Task: estimate the PBE0-D3(BJ)/SMD//B3LYP-D4 result for the aqueous reaction SiF3(SbH2) + H2O → SiF3(OH) + SbH3 (undissociated molecules at 1 mol/L in pure water, no explicit solvent) (remark: checked against only a few measurements).
Answer: Gibbs energy of reaction at 25 °C -71.0 kJ/mol

Task: estimate the RPBE result for monoclinic ZrO2 (P21/c, #14) (baddeleyite cell with a < b < c and β = 99°, tensile strain along [100] under uniaxial-stress conditions).
Answer: true tensile stress (at 1% tensile strain) 2.17 GPa, true tensile stress (at 2.5% tensile strain) 5.42 GPa, true tensile stress (at 3.8% tensile strain) 8.01 GPa, true tensile stress (at 4.4% tensile strain) 9.25 GPa, true tensile stress (at 5% tensile strain) 10.5 GPa and true tensile stress (at 5.6% tensile strain) 11.5 GPa

Task: estimate the CCSD(T)//ωB97X-D3(BJ) result for the abstraction GeH4(g) + Br(g) → GeH3(g) + HBr(g).
Answer: reaction enthalpy at 298 K -5.0 kJ/mol

Task: estimate the r2SCAN result for a Zn atom (bonded to 4 O; 2.67 Å from the defect) at an O vacancy holding one H (charge +1; as H on metal; the missing O was bonded to 1 Ga and 3 Zn; nearest metals Ga at 1.9 Å, Zn at 2.1 Å, Zn at 2.7 Å, Ga at 2.8 Å and Zn at 3.1 Å) in amorphous Ga-Zn oxide (Ga:Zn = 1:1) (remark: such values missed their lab check; a learned potential made the glass).
Answer: quadrupole coupling C_Q of ⁶⁷Zn 32.9 MHz and field-gradient asymmetry η 0.84

Q: What does r²SCAN on HSE06 geometries give for the vacancy–Ag complex (VZn–AgZn) in B4 ZnO (charge +1, spin 1, about C1 symmetry, nucleus: Ag with 4 O at 1.89 to 2.25 Å, part of the defect, 4.67 Å from the atom with the most spin) (remark: the ground state is unsure)?
A: The net spin on the atom (in its Voronoi cell) is 0.000 electrons.

Q: What does r2SCAN give for an extra Cr atom in hydrogenated amorphous silicon carbonitride (SiCN:H) with 39% H (charge +1, mean over cells' lowest sites) (remark: this method missed its lab check; the glass is a bond-switching model)?
A: The distance from Cr to its nearest atom is 2.18 Å.

Q: What does r²SCAN on r²SCAN+rVV10 geometries give for a surface Ta atom (bonded to 3 N, and to N and Si of the adsorbate; 0.1 Å above the adsorbate-free surface's top heavy atom) beside reacted SiMe2(NMe2)2 (split into C4H12NSi (on Ta) and C2H6N (on Ta)) on bare θ-TaN(0001), ending in Ta (surface concentration Γ = 1.12 nm⁻²) (remark: the surface is metastable, as it has a lower form; other products may be lower)?
A: The Bader charge of Ta (ground state) is 1.08 e and the Bader charge of Ta (with the core hole, counting its charge) is 0.43 e.

Task: estimate the DD-PBE0 on r²SCAN geometries result for an extra Rh atom in borosilicate glass with four B to 15 Si (charge -1, Fermi level at mid-gap, mean over cells' lowest sites) (remark: not checked against measurements; the glass is a bond-switching model).
Answer: solution energy (against a free Rh atom) 1.97 eV

Task: estimate the PBEsol on HSE06 geometries result for the Sc–Al complex (ScSi–AlSi) in 4H-SiC (4H polytype, charge -1, spin 1/2, on the hexagonal site of Si and the quasi-cubic site of Si, about Cs symmetry, nucleus: Si with 4 C at 1.85 to 1.91 Å, 3.36 Å from the atom with the most spin, mean of 2 alike).
Answer: net spin on the atom (in its Voronoi cell) 0.000 electrons

Q: What does PBEsol on r²SCAN geometries give for Sb on Mo's site in amorphous Mo2C (mean over sites) (remark: not checked against measurements; a learned potential made the glass; some hops differ from the host atom's; only 2 sites gave a value; sites were chosen for an easy hop of the host's atom)?
A: The activation energy of the vacancy hop relative to Mo's own (barrier difference less binding) is -0.77 eV.

Q: What does DD-RSH-CAM give for Cr on the Mg site (CrMg) in cubic Mg3CdTe4 (P-43m, #215) (chemically ordered alloy) (remark: this method missed its lab check on levels)?
A: The emission width at 300 K (hole capture at charge -1) is 0.25 eV.

Task: estimate the G0W0@ωB97X-D3(BJ)//ωB97X-D3(BJ) result for gaseous BClI (name: chloroiodoboron) (remark: not checked against measurements).
Answer: binding energy of occupied level 7 (counted from the highest, with levels of like energy grouped) 14.0 eV, binding energy of occupied level 8 (counted from the highest, with levels of like energy grouped) 16.6 eV, binding energy of occupied level 9 (counted from the highest, with levels of like energy grouped) 17.0 eV, binding energy of occupied level 10 (counted from the highest, with levels of like energy grouped) 22.0 eV and binding energy of occupied level 11 (counted from the highest, with levels of like energy grouped) 26.6 eV

Task: estimate the HSE06 result for V_Si close to the interface between pseudomorphic Ge and Si(001) (2.1 Å into the Si from interface 1, at a site bonded to 4 Si, Fermi level at the VBM of Ge, against Si) (remark: one site in one model; a nearby site is lower; not checked against measurements).
Answer: formation energy (charge -2) 3.40 eV

Task: estimate the r²SCAN+rVV10 result for the band of the symmetric C-H stretch of CH3 bonded to Si (the lower in wavenumber of 2 such; one mode per cell) at the reacting site after the step O-H* + HfCl4 → O-HfCl3* + HCl on (101)-oriented α-cristobalite SiO2 with 2.4 O–TMS and 2.4 OH surface groups per 100 Å² (1.6 nm² surface cell) (remark: one of several forms of this termination; the product may have lower forms).
Answer: mean length of the stretching bonds 1.100 Å and Cartesian force constant between the bond's two atoms (along the bond) 28.3 eV/Å²

Task: estimate the r²SCAN + harmonic transition-state theory result for near-interfacial nitrogen vacancy in the SiO2/GaN(1-100) system (1.7 Å into the GaN from interface 1, total charge +1, reaction: the N vacancy + H2 → 2 H on its cations) (remark: one path at one site in one model; may include a change elsewhere in the stack; only H's modes are counted, with one too many at the saddle; no tunnelling; not checked against measurements).
Answer: kinetic isotope effect on the reverse rate, hydrogen over deuterium (at 125 °C) 0.9 and kinetic isotope effect on the reverse rate, hydrogen over deuterium (at 400 °C) 0.9

Q: What does HSE06 on r²SCAN geometries give for a Zn atom (bonded to 4 O at 1.84 to 2.14 Å) in amorphous In-Ga-Zn oxide (In:Ga:Zn = 1:2:1) (defect-free, quenched sample 6) (remark: such values missed their lab check; a learned potential made the glass)?
A: The quadrupole coupling C_Q of ⁶⁷Zn is -34.3 MHz.

Task: estimate the r²SCAN+rVV10//rev-vdW-DF2 result for the reaction IrCp(CO)2* → Ir(cyclo[CCHCHCHCH])(CO)2* + H* on Ir(111) precovered with 5.6 CO per nm² (1.61 nm² cell) (remark: the same calculation in rev-vdW-DF2 missed its lab check on clean surfaces' barriers; an adsorbate's ring lies on the surface, and has nearly left its metal).
Answer: activation barrier from the adsorbed reactant 0.58 eV

Q: What does DD-r²SCAN give for a vacancy of O next to a vacancy of O in alpha-Al2O3 (R-3c) (net spin 0 μB at charge +2 and 1 μB at charge +1)?
A: The transition level above valence band (+2/+1) is 4.84 eV and the transition level below conduction band (+2/+1) is 5.31 eV.

Task: estimate the r²SCAN ΔSCF on r²SCAN+rVV10 geometries result for a Hf atom (bonded to H, 6 C and 2 Cl, and to 3 Ru of the surface) of intact adsorbed HfCp2Cl2 on pristine ruthenium (0001) substrate (surface concentration Γ = 0.99 nm⁻²) (remark: its lab check passed, but had no case like this; partly dissociated, with a bond stretched by over 18%; its calibration, in a metal, may not carry over; less sure for a transition metal in a compound).
Answer: core-level Hf 4f7/2 binding energy (from the Fermi level, calibrated to one measured line) 15.52 eV

Task: estimate the r2SCAN result for an O atom (bonded to 2 Ga and 1 Zn; 2.77 Å from the defect) at an O vacancy with one H 2.4 Å away (charge -1; as H on metal; the missing O was bonded to 3 Ga; the metals nearest to the vacant site are Ga at 1.5 Å, Ga at 1.7 Å, Ga at 2.1 Å, Ga at 3.1 Å and Zn at 3.4 Å) in amorphous ternary oxide containing gallium and zinc in a mole ratio of 5 to 1 (remark: not checked against measurements; a learned potential made the glass; metals trap two of the electrons; without the cell's charged background, about 0.2 eV higher per unit of positive charge; with the core hole its sign may differ).
Answer: initial-state O 1s binding-energy shift (relative to its element's mean in the defect-free film) -0.71 eV and initial-state O 1s binding-energy shift (relative to the same atom without the defect) -0.20 eV

Q: What does harmonic transition-state theory on r²SCAN+rVV10//rev-vdW-DF2 give for the reaction SiCl2F* → SiCl2* + F* on Si-terminated HfSi(210) (axes b < c < a) (remark: the same calculation in rev-vdW-DF2 missed its lab check on barriers)?
A: The log10 of the forward rate constant in s⁻¹ (200 °C) is 6.1, the log10 of the forward rate constant in s⁻¹ (300 °C) is 7.3, the log10 of the forward rate constant in s⁻¹ (400 °C) is 8.1 and the log10 of the backward rate constant in s⁻¹ (300 °C, per site at unit coverages) is 7.5.

Task: estimate the r²SCAN+rVV10//rev-vdW-DF2 result for the NiCl2* + H* → NiCl* + HCl* reaction on Ni/Si-terminated NiSi(111) predosed to 2.6 H per nm² (supercell area of 1.16 nm²) (remark: the same calculation in rev-vdW-DF2 missed its lab check on clean surfaces' barriers; the layer rearranges into a higher form than its reference, and a lower one may exist; it may split as it lands; the barrier may be too low, as DFT didn't follow the whole path).
Answer: activation barrier from the separately adsorbed reactants 1.36 eV

Task: estimate the rev-vdW-DF2 result for an ordered monolayer of the phosphonic acid C11H25O3P (R-PO(OH)2 → RPO3H* + H*, R = undecyl, H* on a surface anion) on clean rutile SnO2(110) slab (4.66 molecules per square nanometre, with 2 in the computational cell) (remark: not checked against measurements; sensitive to the slab's thickness; not every molecule is bonded to the surface; a proton has passed between the heads, so the equation gives their average form).
Answer: reaction energy per molecule (from the uncoated surface and the gas, negative if favourable) -3.38 eV and reaction energy per area (from the uncoated surface and the gas, negative if favourable) -15.7 eV/nm²

Q: What does a mean-field microkinetic model on rev-vdW-DF2 (worse than guessing on published processes) give for thermal ALD of RuAl on Al-terminated RuAl(100) from Ru(acac)2(CO)2, then Al(C2H5)3 (doses: 10 Pa for 2 s then 100 Pa for 10 s, with 5 s purges, acac: acetylacetonate) (remark: this model missed its lab check; the precursor already loosens a ligand as it lands; the model has no sink for the precursor's carbon, so any that stays limits growth; the cycles deposit an excess of the co-reactant's metal, off the film's composition, with solid Al2O3 favoured; the co-reactant alone keeps depositing its own metal)?
A: The net Al growth per cycle (400 °C) is 24000 atoms/nm².

Q: What does r2SCAN give for O at an interstitial site (O_{i}) in cubic NbC (Fm-3m, #225) (energetically most favorable site, O dislodges C and takes its place, 6 Nb and 1 C around O, host C moved off regular sites)?
A: The vibrational energy ħω of O in the fixed host (lowest of three modes) is 36 meV, the vibrational energy ħω of O in the fixed host (middle of three modes) is 37 meV and the vibrational energy ħω of O in the fixed host (highest of three modes) is 47 meV.

Task: estimate the HISS result for Y at a substitutional site (YC) in cubic diamond (C) (net spin moment: 1 μB for charge +2, 0 μB for charge +1) (remark: may be a broken-symmetry spin state; the spin is unsure; this method missed its lab check).
Answer: transition level above valence band (+2/+1) 0.54 eV and transition level below conduction band (+2/+1) 5.48 eV

Task: estimate the r²SCAN+rVV10//rev-vdW-DF2 result for HCOOH* → COOH* + H* on Mo(321) precovered with 3.6 N(CH3)2/nm² (supercell area of 1.11 nm²) (remark: not checked against measurements).
Answer: reaction energy (each species adsorbed separately) -0.98 eV

Q: What does HSE06 on r²SCAN geometries give for an extra Ir atom in amorphous AlN (mean over cells' lowest sites) (remark: not checked against measurements; a learned potential made the glass; charge or spin leaves the guest in some cells)?
A: The transition level above valence band (+3/+2) is 0.43 eV and the transition level above valence band (+2/+1) is 0.79 eV.

Q: What does r²SCAN+rVV10 with HSE06 band edges give for Pd on Sb's site in rhombohedral Sb2Te3 (R-3m) (remark: a further charge may be stable; this method missed its lab check)?
A: The highest stable charge is 0.00 e.

Q: What does r2SCAN give for a Ga atom (bonded to 4 O; 2.53 Å from the defect) at an O vacancy (charge +2; the missing O was bonded to 2 Ga; nearest metals Ga at 2.5 Å, Ga at 2.9 Å, Ga at 3.2 Å, Ga at 3.4 Å and Ga at 3.6 Å) in amorphous Ga2O3 (remark: such values missed their lab check; a learned potential made the glass; includes a lasting rearrangement of the glass)?
A: The quadrupole coupling C_Q of ⁷¹Ga is 12.6 MHz and the field-gradient asymmetry η is 0.85.

Task: estimate the optB86b-vdW on r²SCAN geometries result for Fe interstitial migration in trigonal V2N (P-31m, #162).
Answer: magnetic moment of Fe (at the transition state) 0 μB

Q: What does r²SCAN+rVV10//rev-vdW-DF2 give for the SiH2N(CH3)2–H bond-breaking step SiH3N(CH3)2* → SiH2N(CH3)2* + H* on Si-terminated CoSi2(111) with 0.7 iPr-dad nm⁻² preadsorbed (1.49 nm² cell, iPr-dad: 1,4-diisopropyl-1,4-diazabutadiene) (remark: the same calculation in rev-vdW-DF2 missed its lab check on clean surfaces' barriers; the clean surface was searched harder than the layer; the saddle is mainly another motion than the bond's breaking; the clean surface's cell may differ in width; the clean surface's value is doubtful)?
A: The energy of the transition state less that on the clean surface, both relative to the gas is 0.29 eV.